| Formula | System | Theory | Remark | Result |
|---|---|---|---|---|
| W(110) (clean surface) | reaction HfCp(NMe2)3 → C11H22HfN3* + H* (by C-H scission; HfCp(NMe2)3 = (cyclopentadienyl)tris(dimethylamido)hafnium) at a full inhibitor layer of butanethiol (bound by BuSH → C4H9S* + ½ H2; 6.1 per nm²), at a gas pressure of 10 Pa, in a 1.48 nm² simulation cell | transition-state theory on rev-vdW-DF2//r2SCAN+rVV10 | not checked against measurements; from a constrained structure, not a true saddle; with estimated vibrations | Arrhenius activation energy of the reaction from the adsorbed state (250 °C) 8.78 eV; log10 of the rate constant of the reaction from the adsorbed state in s⁻¹ (250 °C) -76.4; log10 of the reaction probability per collision (250 °C) -92.0 |
| clean (100) surface of TiN | reaction Ir(acac)3 → IrC5H7O2* + C5H7O2* + C5H7O2* (in which further bonds part too; Ir(acac)3 = tris(acetylacetonato)iridium), 1.78 nm² supercell | optB88-vdW//r2SCAN+rVV10 | r2SCAN+rVV10 missed its lab check on barriers; a structure isn't fully relaxed | transition-state energy (relative to the separated reactants) -3.39 eV |
| SiOCH model surface of methylated a-SiO2 (2.8 Si-CH3/nm², 1.4 OH/nm²) | reaction O-[C3H9Si]* + TiI4 → O-TiI3* + [C3H9Si]I at a full inhibitor layer of (dimethylamino)trimethylsilane (bound by SiMe3(NMe2) + H* → SiC3H9* + C2H7N; 0.7 per nm²), at a gas pressure of 10 Pa, in a 1.45 nm² simulation cell | transition-state theory on r2SCAN+rVV10 | not checked against measurements; one patch of a glass that a learned potential made; the slab may have a lower form; with estimated vibrations | log10 of the net rate per site in s⁻¹, ignoring competing reactions (250 °C) -16.0; log10 of the net rate per site in s⁻¹, ignoring competing reactions (400 °C) -12.5; log10 of the net rate per site in s⁻¹, ignoring competing reactions (550 °C) -10.3 |
| bare Ru(0001) | reaction HfCl4 → HfCl3* + Cl* at a full inhibitor layer of (dimethylamino)dimethyl(octyl)silane (bound by SiMe2(nOct)(NMe2) → SiC12H28N* + ½ H2; 1.9 per nm²), less one molecule per cell,, 1.57 nm² cell | rev-vdW-DF2//r2SCAN+rVV10 | not checked against measurements; the inhibitors move aside, over an unknown barrier; the reference layer relaxed to a lower form; the top may be a constrained point on the way into the layer | transition-state energy (relative to the separated reactants) -0.57 eV; shift of the transition-state energy by the inhibitor (inhibited less uninhibited surface, each at its best site) 1.75 eV |
| amorphous HfO2 with 6.7 OH/nm² | reaction [C5H7O2]* + Hf(NO3)4 → NO3* + [C5H7O2]Hf(NO3)3* at a full inhibitor layer of acetylacetone (enol) (bound by Hacac + OH* → C5H7O2* + H2O; 3.3 per nm²), at a gas pressure of 10 Pa, in a 1.19 nm² simulation cell | transition-state theory on r2SCAN+rVV10 | not checked against measurements; from a constrained structure, not a true saddle; one patch of a glass that a learned potential made; the constraint may raise the top; with estimated vibrations | log10 of the prefactor of the reaction from the adsorbed state in s⁻¹ (250 °C) 10.3 |
| Cu(111) (clean surface) | reaction [C2F3O2]* + Ru(tmm)(CO)3 → [C2F3O2]Ru(tmm)(CO)2* + CO (Ru(tmm)(CO)3 = tricarbonyl(trimethylenemethane)ruthenium) at a full inhibitor layer of CF3COOH (bound by CF3COOH → C2O2F3* + ½ H2; 6.1 per nm²), at a gas pressure of 10 Pa, in a 1.48 nm² simulation cell | transition-state theory on optB88-vdW//r2SCAN+rVV10 | not checked against measurements; a higher saddle may lie on the way; a spectator ligand has slipped on or left its metal; with estimated vibrations | log10 of the rate constant of the reaction from the adsorbed state in s⁻¹ (250 °C) -10.9; log10 of the reaction probability per collision (250 °C) -25.3 |